## gaseous Nb(NEt2), name: (diethylamido)niobium
binary-encounter-Bethe (BEB) theory on G0W0 levels//ωB97X-D3(BJ) results
remark: not checked against measurements
peak value of the total electron ionisation cross-section Q_ion: 22.6 Å²
electron energy at the peak of the ionisation cross section: 65 eV

## gaseous GeCl3(OEt), name: trichloro(ethoxy)germane
binary-encounter-Bethe (BEB) theory on Hartree-Fock orbitals with an ωB97M-V threshold results
remark: this method missed its lab check
peak value of the total electron ionisation cross-section Q_ion: 17.7 Å²

## gaseous NCl3, name: nitrogen trichloride
binary-encounter-Bethe (BEB) theory on G0W0 levels//ωB97X-D3(BJ) results
remark: this method missed its lab check
peak value of the total electron ionisation cross-section Q_ion: 11.8 Å²

## gaseous Si(OtBu)3, name: tris(tert-butoxo)silicon
binary-encounter-Bethe (BEB) theory on G0W0 levels//ωB97X-D3(BJ) results
remark: this method missed its lab check
peak value of the total electron ionisation cross-section Q_ion: 43.5 Å²

## gaseous TeO2Br, name: bromodioxotellurium
binary-encounter-Bethe (BEB) theory on Hartree-Fock orbitals with an ωB97M-V threshold results
remark: this method missed its lab check; its ionization threshold is unsure
peak value of the total electron ionisation cross-section Q_ion: 9.72 Å²

## gaseous Ni(PF3)3, name: tris(trifluorophosphine)nickel
binary-encounter-Bethe (BEB) theory on G0W0 levels//ωB97X-D3(BJ) results
remark: not checked against measurements
peak value of the total electron ionisation cross-section Q_ion: 21.9 Å²
electron energy at the peak of the ionisation cross section: 114 eV

## gaseous Si(OMe)3(OEt), name: ethoxytrimethoxysilane
binary-encounter-Bethe (BEB) theory on Hartree-Fock orbitals with an ωB97M-V threshold results
remark: this method missed its lab check
peak value of the total electron ionisation cross-section Q_ion: 21.3 Å²

## gaseous SrCp, name: (cyclopentadienyl)strontium
binary-encounter-Bethe (BEB) theory on Hartree-Fock orbitals with an ωB97M-V threshold results
remark: this method missed its lab check
peak value of the total electron ionisation cross-section Q_ion: 16.4 Å²